Simulation summary

Within r2SCAN shifted to the HSE06 gap, trigonal KCrTeO6 [P312] is found to have a n(0) of 2.01, a high-frequency dielectric constant of 4.05, a refractive index n (λ = 589 nm) of 2.13, an optical birefringence (λ → ∞) of 0.180, a refractive-index anisotropy at 589 nm of 0.257 and a photon energy hν at the 1 per micron onset of direct absorption of 2.61 eV.
Within r2SCAN shifted to the HSE06 gap, tetragonal CuGaSnS4 [I-4] is found to have a n(0) of 2.58, a high-frequency dielectric constant of 6.67, a refractive index n (λ = 589 nm) of 2.99, an optical birefringence (λ → ∞) of 0.079, a refractive-index anisotropy at 589 nm of 0.224 and a photon energy hν at the 1 per micron onset of direct absorption of 2.12 eV.
monoclinic Na2PmAcTe4 [P2/m] was studied in r2SCAN+rVV10 shifted to the HSE06 gap, where its n(0) equals 2.56, its high-frequency dielectric constant equals 6.57, its refractive index n (λ = 589 nm) equals 2.88, its optical birefringence (λ → ∞) equals 0.130, its refractive-index anisotropy at 589 nm equals 0.222 and its photon energy hν at the 1 per micron onset of direct absorption equals 2.69 eV.
Within r2SCAN+rVV10 shifted to the HSE06 gap, monoclinic CdSn2O2BrCl [Cm] is found to have a n(0) of 2.20, a high-frequency dielectric constant of 4.82, a refractive index n (λ = 589 nm) of 2.31, an optical birefringence (λ → ∞) of 0.119, a refractive-index anisotropy at 589 nm of 0.168 and an Abbe number of 13.
monoclinic Zn2O(SO4) [C2/m] was studied in r2SCAN shifted to the HSE06 gap, where its n(0) equals 1.67, its high-frequency dielectric constant equals 2.81, its refractive index n (λ = 589 nm) equals 1.69, its optical birefringence (λ → ∞) equals 0.031, its refractive-index anisotropy at 589 nm equals 0.032 and its Abbe number equals 63.
trigonal Eu3MgTa2O9 [P-3m1] was studied in r2SCAN shifted to the HSE06 gap, where its n(0) equals 2.23, its high-frequency dielectric constant equals 4.99, its refractive index n (λ = 589 nm) equals 2.65, its optical birefringence (λ → ∞) equals 0.005, its refractive-index anisotropy at 589 nm equals 0.080 and its photon energy hν at the 1 per micron onset of direct absorption equals 2.05 eV.
rhombohedral BaMn(SeO4)2 [R-3] was studied in r2SCAN+U shifted to the HSE06 gap, where its n(0) equals 1.79, its high-frequency dielectric constant equals 3.19, its refractive index n (λ = 589 nm) equals 1.81, its optical birefringence (λ → ∞) equals 0.040, its refractive-index anisotropy at 589 nm equals 0.043 and its Abbe number equals 45.
Within r2SCAN+rVV10 shifted to the HSE06 gap, triclinic AgPdBr3 [P-1] is found to have a n(0) of 2.32, a high-frequency dielectric constant of 5.38, a refractive index n (λ = 589 nm) of 2.58, an optical birefringence (λ → ∞) of 0.519, a refractive-index anisotropy at 589 nm of 0.764 and a photon energy hν at the 1 per micron onset of direct absorption of 2.37 eV.
Within r2SCAN shifted to the HSE06 gap, trigonal SrMnPtO6 [P312] is found to have a n(0) of 2.95, a high-frequency dielectric constant of 8.70, an optical birefringence (λ → ∞) of 0.713, a refractive-index anisotropy at 589 nm of 1.798, a photon energy hν at the 1 per micron onset of direct absorption of 1.26 eV and a calculated blueshift of the absorption onset from the bandgap of 0.13 eV.
Within r2SCAN+U shifted to the HSE06 gap, Fr2MoOF5 [I4mm] is found to have a n(0) of 1.60, a high-frequency dielectric constant of 2.57, a refractive index n (λ = 589 nm) of 1.62, an optical birefringence (λ → ∞) of 0.126, a refractive-index anisotropy at 589 nm of 0.141 and an Abbe number of 44.
monoclinic Hf2ON2 [C2/m] was studied in r2SCAN shifted to the HSE06 gap, where its n(0) equals 2.55, its high-frequency dielectric constant equals 6.50, its refractive index n (λ = 589 nm) equals 2.65, its optical birefringence (λ → ∞) equals 0.105, its refractive-index anisotropy at 589 nm equals 0.129 and its Abbe number equals 20.
monoclinic BaGeO3 [C2/c] was studied in r2SCAN shifted to the HSE06 gap, where its n(0) equals 1.76, its high-frequency dielectric constant equals 3.11, its refractive index n (λ = 589 nm) equals 1.79, its optical birefringence (λ → ∞) equals 0.034, its refractive-index anisotropy at 589 nm equals 0.036 and its Abbe number equals 47. In the lab, BaGeO3 (hexagonal) shows a refractive index of 1.678 (at 589 nm, least principal value).
triclinic LiI2Br [P1] was studied in r2SCAN+rVV10 shifted to the HSE06 gap, where its n(0) equals 2.45, its high-frequency dielectric constant equals 6.02, its refractive index n (λ = 589 nm) equals 2.92, its optical birefringence (λ → ∞) equals 1.267, its refractive-index anisotropy at 589 nm equals 1.978 and its photon energy hν at the 1 per micron onset of direct absorption equals 2.42 eV.
Within r2SCAN shifted to the HSE06 gap, Nd3O3(PO4) [C2/m] is found to have a n(0) of 1.82, a high-frequency dielectric constant of 3.32, a refractive index n (λ = 589 nm) of 1.85, an optical birefringence (λ → ∞) of 0.054, a refractive-index anisotropy at 589 nm of 0.059 and an Abbe number of 50.
Within r2SCAN shifted to the HSE06 gap, monoclinic Na6HCl5 [C2/m] is found to have a n(0) of 1.59, a high-frequency dielectric constant of 2.53, a refractive index n (λ = 589 nm) of 1.61, an optical birefringence (λ → ∞) of 0.000, a refractive-index anisotropy at 589 nm of 0.000 and an Abbe number of 39.
Within r2SCAN shifted to the HSE06 gap + spin-orbit coupling, monoclinic K2PaF7 [C2/c] is found to have a n(0) of 1.54, a high-frequency dielectric constant of 2.37, a refractive index n (λ = 589 nm) of 1.55, an optical birefringence (λ → ∞) of 0.035, a refractive-index anisotropy at 589 nm of 0.037 and an Abbe number of 58.
orthorhombic Pb3ZrF10 [Cmcm] was studied in r2SCAN shifted to the HSE06 gap + spin-orbit coupling, where its n(0) equals 1.80, its high-frequency dielectric constant equals 3.24, its refractive index n (λ = 589 nm) equals 1.83, its optical birefringence (λ → ∞) equals 0.022, its refractive-index anisotropy at 589 nm equals 0.022 and its Abbe number equals 39.
Ba3LaRu2O9 [P63/mmc] was studied in r2SCAN shifted to the HSE06 gap, where its n(0) equals 2.37, its high-frequency dielectric constant equals 5.62, its refractive index n (λ = 589 nm) equals 2.33, its optical birefringence (λ → ∞) equals 0.257, its refractive-index anisotropy at 589 nm equals 0.629 and its photon energy hν at the 1 per micron onset of direct absorption equals 1.77 eV.
Within r2SCAN+rVV10 shifted to the HSE06 gap, triclinic C6H20N6O8Pt [P-1] is found to have a n(0) of 1.67, a high-frequency dielectric constant of 2.77, a refractive index n (λ = 589 nm) of 1.69, an optical birefringence (λ → ∞) of 0.196, a refractive-index anisotropy at 589 nm of 0.216 and an Abbe number of 36.
Within r2SCAN+U shifted to the HSE06 gap, rhombohedral Ba4Mn3AmO12 [R-3m] is found to have a n(0) of 2.23, a high-frequency dielectric constant of 4.95, a refractive index n (λ = 589 nm) of 2.33, an optical birefringence (λ → ∞) of 0.148, a refractive-index anisotropy at 589 nm of 0.210 and an Abbe number of 15.
orthorhombic LiYO2 [Pnma] was studied in r2SCAN shifted to the HSE06 gap, where its n(0) equals 1.82, its high-frequency dielectric constant equals 3.33, its refractive index n (λ = 589 nm) equals 1.85, its optical birefringence (λ → ∞) equals 0.064, its refractive-index anisotropy at 589 nm equals 0.068 and its Abbe number equals 47.
Within r2SCAN shifted to the HSE06 gap, orthorhombic Ni2GeSe4 [Pnma] is found to have a n(0) of 3.28, a high-frequency dielectric constant of 10.8, a refractive index n (λ = 589 nm) of 4.40, an optical birefringence (λ → ∞) of 0.183, a refractive-index anisotropy at 589 nm of 0.069 and a photon energy hν at the 1 per micron onset of direct absorption of 1.83 eV.
Within r2SCAN shifted to the HSE06 gap, rhombohedral Mg2NCl [R-3m] is found to have a n(0) of 2.01, a high-frequency dielectric constant of 4.04, a refractive index n (λ = 589 nm) of 2.06, an optical birefringence (λ → ∞) of 0.109, a refractive-index anisotropy at 589 nm of 0.119 and an Abbe number of 27.
C9H10AgClN6O4 [P-1] was studied in r2SCAN+rVV10 shifted to the HSE06 gap, where its n(0) equals 1.69, its high-frequency dielectric constant equals 2.87, its refractive index n (λ = 589 nm) equals 1.73, its optical birefringence (λ → ∞) equals 0.255, its refractive-index anisotropy at 589 nm equals 0.277 and its Abbe number equals 29.